Calculated properties

Compound, Case, Functional, Remark, "Cu 2p3/2 core-level binding energy (CLBE, Fermi-level reference, aligned to one measured peak) [eV]", XPS chemical shift of Cu 2p3/2 from the substrate component [eV]
bare Cu(111), "surface Cu atom (bonded to 9 Cu, and to Si of the adsorbate; level with the adsorbate-free surface's top heavy atom) beside reacted SiCl4 (split into Cl3Si (on Cu) and Cl (on Cu)), coverage 1.14 per nm²", RPBE ΔSCF on r²SCAN+rVV10 geometries, "its lab check passed, but had no case like this; other products may be lower", 933.27, 0.46